Calculated properties

We ran r2SCAN ΔSCF on r2SCAN+rVV10 geometries on a surface Al atom (bonded to 5 O, and to N of the adsorbate; 1.9 Å below the adsorbate-free surface's top heavy atom) beside intact adsorbed BuNH2 on a-Al₂O₃ functionalized with OH at 7.2 groups/nm² (adsorbed at an areal density of 0.90/nm²) (remark: one small patch, and a learned potential made the glass; the surface is metastable, as it has a lower form; its calibration, in a metal, may not carry over) and found that its Al 2p3/2 core-level binding energy (CLBE, from the surface's pre-adsorption vacuum level, aligned to one measured peak) is 79.78 eV.
We ran PBEsol ΔSCF on r2SCAN+rVV10 geometries on a surface Al atom (bonded to 3 N, and to N of the adsorbate; level with the adsorbate-free surface's top heavy atom; one of 2 alike) beside reacted SiH(NMe2)3 (split into C4H13N2Si (on Al and N) and C2H6N (on Al)) on bare AlN(10-10) surface (adsorbed at an areal density of 1.08/nm²) (remark: its lab check passed, but had no case like this; its calibration, in a metal, may not carry over; other products may be lower) and found that its Al 2p3/2 core-level binding energy (CLBE, from the surface's pre-adsorption vacuum level, aligned to one measured peak) is 77.57 eV.
When a surface Al atom (bonded to 6 Ru and 4 Al, and to Ru of the adsorbate; level with the adsorbate-free surface's top heavy atom; one of 2 alike) beside reacted RuCp2 (split into C10H9Ru (on Al and Ru) and H (on Ru)) on bare RuAl(110) surface (adsorbed at an areal density of 1.00/nm²) is calculated with r2SCAN ΔSCF on r2SCAN+rVV10 geometries (remark: its lab check passed, but had no case like this; its calibration, in a metal, may not carry over; other products may be lower), the Al 2p3/2 BE (vs. EF, one-point calibration to experiment) is 72.01 eV.
When a surface Al atom (bonded to 6 Ni and 4 Al, and to O of the adsorbate; 0.1 Å above the adsorbate-free surface's top heavy atom; one of 2 alike) beside reacted CO2 (split into O (on Al and Ni) and CO (on Ni)) on bare NiAl(110) (coverage 1.08 per nm²) is calculated with RPBE ΔSCF on r2SCAN+rVV10 geometries (remark: its lab check passed, but had no case like this; its calibration, in a metal, may not carry over; other products may be lower), the Al 2p3/2 BE (vs. EF, one-point calibration to experiment) is 72.87 eV.
When an Al atom (bonded to 3 C, and to O of the surface) of intact adsorbed AlMe3 on Mo(110) with half a monolayer of O adsorbed at three-fold hollows in a (2×1) pattern (adsorbed at an areal density of 0.89/nm²) is calculated with RPBE ΔSCF on r2SCAN+rVV10 geometries (remark: its lab check passed, but had no case like this; its calibration, in a metal, may not carry over; at best metastable, as a reacted form is lower), the Al 2p3/2 BE (vs. EF, one-point calibration to experiment) is 72.88 eV.
We ran PBEsol ΔSCF on r2SCAN+rVV10 geometries on an Al atom (in CH3Al; bonded to C, and to 2 O of the surface) of the adsorbed product of the step O-AlMe2* + H → O-AlMe* + CH4 (earlier: AlMe3 monomer binds at O-H and loses Me as CH4) on α-cristobalite SiO2(101) with 4.9 single silanols per nm² (coverage 0.61 per nm²) (remark: its lab check passed, but had no case like this; its calibration, in a metal, may not carry over; the product may have lower forms) and found that its Al 2p3/2 core-level binding energy (CLBE, from the surface's pre-adsorption vacuum level, aligned to one measured peak) is 79.44 eV.
We ran PBEsol ΔSCF on r2SCAN+rVV10 geometries on an Al atom (bonded to 3 Cl, and to O of the surface) of intact adsorbed AlCl3 on a-InGaZnO₄ functionalized with OH at 6.9 groups/nm² (adsorbed at an areal density of 0.86/nm²) (remark: its lab check passed, but had no case like this; one small patch, and a learned potential made the glass; the surface is metastable, as it has a lower form; its calibration, in a metal, may not carry over; a bond of the surface opens) and found that its Al 2p3/2 core-level binding energy (CLBE, from the surface's pre-adsorption vacuum level, aligned to one measured peak) is 79.23 eV.
When a surface Al atom (bonded to 8 Al, and to Mo of the adsorbate; 0.1 Å above the adsorbate-free surface's top heavy atom) beside the adsorbed product of the step MoCl4* → MoCl3* + Cl* (earlier: MoCl5 dissociates at its bond to Cl) on adsorbate-free Al(111) (adsorbed at an areal density of 0.91/nm²) is calculated with r2SCAN ΔSCF on r2SCAN+rVV10 geometries (remark: its lab check passed, but had no case like this; the product may have lower forms), the Al 2p3/2 BE (vs. EF, one-point calibration to experiment) is 72.24 eV, the Al 2p3/2 CLS relative to the substrate component is -0.41 eV, the initial-state component of the Al 2p3/2 binding energy shift with respect to the substrate line is -0.47 eV and the final-state contribution to the Al 2p3/2 core-level shift relative to the substrate peak is 0.06 eV.